DFT results

r²SCAN+SOC gives a neutral Pd vacancy in Pd6Ga8Al in R-3 (30-atom cell) an electronic density of states near the Fermi level (within about 0.4 eV) of 0.260 states/eV per atom.
r2SCAN gives the neutral Ta vacancy (site 1 of 2) in HfTa2V3C6 in P4mm (48 atoms per supercell) an electronic density of states near the Fermi level (within about 0.4 eV) of 0.382 states/eV per atom.
r2SCAN gives a Re dopant on a W site (next to 4 Mo and 4 W) in NbW2Mo in F-43m (site fraction 1/16) an electronic density of states near the Fermi level (within about 0.4 eV) of 0.438 states/eV per atom.
HSEsol predicts that the neutral Rh vacancy in YRh2Zn3 in P6/mmm (36 atoms per supercell) has an electronic density of states near the Fermi level (within about 0.4 eV) of 0.413 states/eV per atom.
r2SCAN gives the neutral Rh vacancy (site 1 of 2) in Rh3Cu in I4/mmm (32 atoms per supercell) an electronic density of states near the Fermi level (within about 0.4 eV) of 1.243 states/eV per atom.
HSE06+D3(BJ) predicts that Ta2Se in P4/nmm has an electronic density of states near the Fermi level (within about 0.4 eV) of 0.388 states/eV per atom.
LDA gives an In dopant on a Ni site in CuAl2-type Ta2Ni (site fraction 1/8) an electronic density of states near the Fermi level (within about 0.4 eV) of 0.947 states/eV per atom.
PBEsol gives a Ni dopant on a Pd site (next to 12 Pd) in TiPd7 in C2/m (site fraction 1/28) (remark: doubtful: it relaxed to a cell whose proportions differ from the given one's by over 8%) an electronic density of states near the Fermi level (within about 0.4 eV) of 0.927 states/eV per atom, a spin polarization ratio near the Fermi energy of -5.42 %, a total magnetic moment per cell of 0.812 μB and a largest local spin magnetic moment μ_spin of 0.454 μB.
HSE06 predicts that Mg3ZrIr4 in P4/mmm has an electronic density of states near the Fermi level (within about 0.4 eV) of 0.283 states/eV per atom.
PBEsol gives substitutional Zn in fcc elemental rhodium (site fraction 1/27) an electronic density of states near the Fermi level (within about 0.4 eV) of 1.386 states/eV per atom.
optPBE-vdW gives the neutral La vacancy (site 2 of 2) in CaLa3Se4 in Cmmm (32 atoms per supercell) an electronic density of states near the Fermi level (within about 0.4 eV) of 0.530 states/eV per atom.
TM predicts that In2GeSTe2 in Fmm2 has an electronic density of states near the Fermi level (within about 0.4 eV) of 0.386 states/eV per atom.
HSE12s predicts that Nb3Te4 in P63/m has an electronic density of states near the Fermi level (within about 0.4 eV) of 0.297 states/eV per atom.
PBEsol gives a Hg dopant on an Al site (8-fold site) in HfMnIr2Co2Al2 in P-4m2 (site fraction 1/8) an electronic density of states near the Fermi level (within about 0.4 eV) of 0.364 states/eV per atom, a spin polarization ratio near the Fermi energy of 49.67 %, a total magnetic moment per cell of 19.16 μB and a largest local spin magnetic moment μ_spin of 3.135 μB.
PBEsol gives YRh2PdGa4 in R-3m an electronic density of states near the Fermi level (within about 0.4 eV) of 0.429 states/eV per atom.
HSE06 predicts that a Si dopant on an As site (site 2 of 3) in In5AlN3As3 in Cm (site fraction 1/9) has an electronic density of states near the Fermi level (within about 0.4 eV) of 0.067 states/eV per atom.